compound & space group & case & functional & remark & substitution energy [eV] \\
\hline
Zr3Hf2Se7Te3 & P1, no. 1 & substitutional arsenic on the selenium site (AsSe) (site 4 of 7), 1 in 14 & r2SCAN+D3(BJ) & - & 1.84 \\
Zr2Hf2S5Se3 & P3m1, no. 156 & substitutional phosphorus on the sulfur site (PS) (site 5 of 5), 1 in 15 & HSE06+D3(BJ) & doubtful: it includes the strain energy of another functional's geometry & 3.29 \\
AuMn2S4 & Fd-3m, no. 227 & substitutional copper on the gold site (CuAu), 1 in 4 & r2SCAN & doubtful: it includes the strain energy of another functional's geometry & -1.00 \\
Mo3WTa2N4 & P4mm, no. 99 & substitutional oxygen on the nitrogen site (ON) (site 2 of 4), 1 in 16 & PBEsol & - & -0.56 \\
Sn6Nb6Ca & P6/mmm, no. 191 & substitutional indium on the tin site (InSn) (site 1 of 3), 1 in 12 & r2SCAN+SOC & doubtful: it includes the strain energy of another functional's geometry & 0.56 \\
Zn5Cd3S5Se3 & Pm, no. 6 & substitutional phosphorus on the selenium site (PSe) (next to 3 Cd and 1 Zn), 1 in 6 & HSE06 & doubtful: it includes the strain energy of another functional's geometry & 2.39 \\
Mo2Nb2S7Se & P3m1, no. 156 & substitutional bromine on the sulfur site (BrS) (site 1 of 7), 1 in 21 & rev-vdW-DF2 & - & -0.27 \\
Cu3Au-type Pt3Ti & - & substitutional lutetium on the titanium site (LuTi), 1 in 8 & r2SCAN+SOC & - & -1.09 \\
IrMo3 & Pm-3n, no. 223 & substitutional rhodium on the iridium site (RhIr), 1 in 8 & r2SCAN & - & 0.42 \\
PdRhSe3 & R-3 & Sc substituting for Rh, 1 in 6 & r2SCAN+SOC & doubtful: it includes the strain energy of another functional's geometry & -2.70 \\
L12 Fe3Ge & - & substitutional lead on the germanium site (PbGe), 1 in 8 & r2SCAN+rVV10 & - & 2.11 \\
Cd2Mg2S3Te & R3m, no. 160 & substitutional arsenic on the tellurium site (AsTe), 1 in 4 & r2SCAN+D3(BJ) & doubtful: it includes the strain energy of another functional's geometry & 1.61 \\
Co3CuAl4 & P2/m & Pt substituting for Cu, 1 in 4 & WC & doubtful: it includes the strain energy of another functional's geometry & -1.27 \\
Co8MoWTa2 & P3m1, no. 156 & substitutional niobium on the tantalum site (NbTa) (next to 12 Co, 3 Ta and 1 W), 1 in 6 & BEEF-vdW & doubtful: it includes the strain energy of another functional's geometry & 0.18 \\
α′-Ag3In & Pm-3m & Ru substituting for Ag, 1 in 24 & r2SCAN & doubtful & 1.00 \\
TaNb2VC4 & P4/mmm, no. 123 & substitutional tungsten on the niobium site (W_Nb), 1 in 8 & vdW-DF-cx & doubtful: it includes the strain energy of another functional's geometry & 1.37 \\
M-yttrium orthotantalate & - & substitutional manganese on the tantalum site (MnTa), 1 in 4 & PBEsol & - & 5.79 \\
Ag2CuAsO4 & P1 & Hg substituting for Ag (8-fold site), 1 in 10 & r2SCAN & - & -0.05 \\
In2CuAu9 & P4/mmm, no. 123 & substitutional mercury on the gold site (HgAu) (site 3 of 4), 1 in 18 & r2SCAN & - & 0.56 \\
In2Ga2P3As & Cm & Pb substituting for In (next to 4 P), 1 in 8 & PBEsol & - & 1.48 \\
ZnSiO3 & Ibam & Fe substituting for Si, 1 in 8 & HSE06 & - & 6.12 \\
MgSc2Ru4Al & P4/mmm & Ge substituting for Al, 1 in 4 & r2SCAN & - & 0.19 \\
SrLi4As2 & R-3m, no. 166 & substitutional silicon on the arsenic site (SiAs), 1 in 14 & PBEsol & - & 2.57 \\
Zn2Hg3Cd2Te7 & Cm, no. 8 & substitutional bismuth on the tellurium site (BiTe) (site 3 of 7), 1 in 21 & HSE06 & doubtful: it includes the strain energy of another functional's geometry & 2.00 \\